## Pt-Zn compound Pt$_{2}$Zn$_{3}$ (Fdd2)
r2SCAN results
DOS(E$_{F}$): 0.28 per eV per atom